First-principles data

Crystal, Symmetry, Case, Functional, Remark, Result
W5Si3, "I4/mcm, tetragonal", complex of one W atom on an Si site and one Si vacancy, r2SCAN, this method missed its lab check on diffusion in compounds; a lower path may exist, "migration barrier (in the basal plane) 5.34 eV; activation energy of diffusion, formation plus migration (in the basal plane, stoichiometric crystal at 300 °C) 6.59 eV; migration barrier (along c) 3.54 eV; activation energy of diffusion, formation plus migration (along c, stoichiometric crystal at 300 °C) 4.78 eV; migration barrier counted from the lowest metastable state on its path (along c) 2.66 eV"
NbN, "P-6m2, hexagonal", W_i migration, HSE06 on r2SCAN geometries, not checked against measurements; a lower path may be missing; a hybrid on so coarse a k-mesh is unreliable in a metal, migration barrier (along [001]) 2.69 eV
Ti vacancy on Si-terminated C49 TiSi2(021), -, bulk-truncated surface, RPBE, "the same calculation in r2SCAN missed its lab check on pure metals' adatoms; its lowest form is Si vacancy plus Ti vacancy plus Si adatom; a lower path may exist; another, rearranged cut of this plane is lower; this ideal face wouldn't be stable in equilibrium", "migration barrier (along [100]) 2.38 eV; activation energy of diffusion, formation plus migration (along [100], stoichiometric crystal at 300 °C) 2.98 eV; migration barrier counted from the lowest metastable state on its path (along [100]) 1.81 eV; saddle-point energy relative to the unreconstructed defect (along [100]) 1.84 eV; migration barrier (across [100]) 2.86 eV; activation energy of diffusion, formation plus migration (across [100], stoichiometric crystal at 300 °C) 3.46 eV"
TiC, "Fm-3m, cubic", "vacancy-mediated Ag diffusion, on the Ti sublattice, in a pair with one Ti vacancy", RPBE on r2SCAN geometries, not checked against measurements; a lower path may be missing; activation energies built on it missed their lab check, migration barrier (in all three dimensions) 5.51 eV; top of the highest hop in which the guest moves (above the lowest guest-vacancy pair) 5.51 eV
rock-salt TiN, Fm-3m, "Ta migration by the vacancy mechanism, path: the lowest for long-range travel, on Ti's site, paired with a vacancy of Ti", RPBE, not checked against measurements, migration barrier 4.51 eV; migration volume (positive if pressure raises the barrier) 8.1 Å³; slope of the migration barrier with tensile biaxial strain in the (001) plane (minimum over orientations) -336 meV/%; slope of the migration barrier with tensile biaxial strain in the (001) plane (maximum over orientations) -140 meV/%; slope of the migration barrier with tensile strain under uniaxial stress along [100] (minimum over orientations) -137 meV/%; slope of the migration barrier with tensile strain under uniaxial stress along [100] (maximum over orientations) 23 meV/%
Al2Y, "Fd-3m, cubic", complex of one Y atom on an Al site and one Al vacancy, PBEsol, the same calculation in r2SCAN missed its lab check on diffusion in compounds, "migration barrier 1.39 eV; activation energy of diffusion, formation plus migration (stoichiometric crystal at 300 °C) 4.24 eV"
MoC, "P-6m2, hexagonal", "vacancy-mediated Cu diffusion, on the C sublattice, in a pair with one C vacancy", optB86b-vdW on r2SCAN geometries, not checked against measurements; activation energies built on it missed their lab check, migration barrier (within the (001) plane) 1.87 eV; upper bound on the migration barrier (in all three dimensions) 4.60 eV; top of the highest hop in which the guest moves (above the lowest guest-vacancy pair) 0.63 eV
4H-SiC, -, "Si-vacancy-assisted migration of Si-site Sn, path: the lowest for long-range travel within one plane, charge -2", r2SCAN, not checked against measurements, migration barrier 2.99 eV
Ti2AlC, "P63/mmc, hexagonal", Si_i migration, r2SCAN, not checked against measurements, migration barrier (within the (001) plane) 0.30 eV; upper bound on the migration barrier (in all three dimensions) 6.47 eV; solution energy at the highest saddle (against bulk Si) 0.45 eV
the Si vacancy on Si-terminated R-3m CaSi2(0001), -, "ideal cut, lowest-energy termination", r2SCAN, this method missed its lab check on pure metals' adatoms; this ideal face wouldn't be stable in equilibrium, "migration barrier 0.41 eV; activation energy of diffusion, formation plus migration (stoichiometric crystal at 300 °C) 1.49 eV"
TiAlN2, "I41/amd, tetragonal", "Li_i migration, atomically ordered alloy", r2SCAN, not checked against measurements, migration barrier (along [001]) 0.90 eV; migration barrier (in all three dimensions) 1.36 eV; solution energy at the highest saddle (against bulk Li) 5.39 eV
Mo2N, "I41/amd, tetragonal", "vacancy-mediated Mn diffusion, on the Mo sublattice, in a pair with one Mo vacancy", RPBE on r2SCAN geometries, "not checked against measurements; the host's order may not be its lowest; the perfect host can distort, which makes this less sure; the ideal crystal is unstable in this method; a lower path may be missing; activation energies built on it missed their lab check", migration barrier (along [100]) 2.36 eV; upper bound on the migration barrier (in all three dimensions) 2.49 eV; top of the highest hop in which the guest moves (above the lowest guest-vacancy pair) 0.59 eV
A-type La2O3, -, "Zn_i migration, path: the lowest for long-range travel within one plane, charge 0", r2SCAN, not checked against measurements, migration barrier 1.01 eV; migration volume (positive if pressure raises the barrier) 23.1 Å³; slope of the migration barrier with tensile biaxial strain in the (001) plane 151 meV/%; slope of the migration barrier with tensile strain under uniaxial stress along [100] (minimum over orientations) -23 meV/%; slope of the migration barrier with tensile strain under uniaxial stress along [100] (maximum over orientations) 102 meV/%
β-Si3N4, P63/m, "O migration by the interstitial mechanism, path: the lowest for long-range travel along one line, charge -2", r2SCAN, not checked against measurements, migration barrier 0.56 eV
Ir, "Fm-3m, cubic", "vacancy-mediated Cu diffusion, on the Ir sublattice, in a pair with one Ir vacancy", optB86b-vdW on r2SCAN geometries, not checked against measurements, migration barrier (in all three dimensions) 2.26 eV; top of the highest hop in which the guest moves (above the lowest guest-vacancy pair) 0.83 eV; solute-vacancy binding energy (positive if they attract) -0.03 eV
Mo, "Im-3m, cubic", "vacancy-mediated Ti diffusion, on the Mo sublattice, in a pair with one Mo vacancy", optB86b-vdW on r2SCAN geometries, not checked against measurements, migration barrier (in all three dimensions) 1.28 eV; top of the highest hop in which the guest moves (above the lowest guest-vacancy pair) 1.15 eV; solute-vacancy binding energy (positive if they attract) -0.05 eV